At the r2SCAN+U level, a (1 0 -1)-oriented surface of groatite (NaCaMn2(HPO4)2(PO4)) (O (out of MnPO2) termination above O, MnPO (out of MnPO2) and O) shows a calculated surface gap of 3.80 eV.
At the r2SCAN level, the (0 0 1) Y2WO6 surface [P212121] (2 O termination above O) shows a calculated surface gap of 2.98 eV.
According to r2SCAN+U+rVV10, the (1 0 0) Cs3CoCl5 surface [I4/mcm] (Cs termination above 2 Cl) has a calculated surface gap of 3.45 eV.
According to r2SCAN, the (1 0 2) Ba4Zr3O10 surface [I4/mmm] (ZrO2 termination above BaO, BaO, ZrO2 and BaO) has a calculated surface gap of 1.18 eV.
According to r2SCAN, the (0 0 1) La2TiO5 surface [Pnma] (O termination above La) has a calculated surface gap of 3.13 eV.
According to r2SCAN+rVV10, the (01-11) Na2(NH3)2B12H12 surface [P-3m1] (half a layer of H termination above half a layer of H and H2B) has a calculated surface gap of 5.54 eV.
At the r2SCAN+U level, the (0 1 1) NaFeF3 surface [Cmcm] (F termination above F and F) shows a calculated surface gap of 1.06 eV.
At the r2SCAN+rVV10 level, the (100) surface of Ba2SrAs4 [Fdd2] (ending in As over As and Ba2Sr) shows a calculated surface gap of 0.42 eV.